| formula | space group | system | theory | remark | ⁷⁵As isotropic hfcc [MHz] | ⁷⁵As anisotropic hyperfine constant b (A∥ = a + 2b) [MHz] |
|---|---|---|---|---|---|---|
| zinc-blende GaAs | F-43m | Si on As's site next to a vacancy of As, charge -1, spin 1/2, about C1 symmetry, nucleus: As with 4 Ga at 2.44 to 2.48 Å, 2.48 Å from the atom with the most spin | HSE06 | this charge is never the stable one; the isotropic part lacks core polarization; in a test radical the isotropic part was over 25% off the all-electron value | 119 | 17.9 |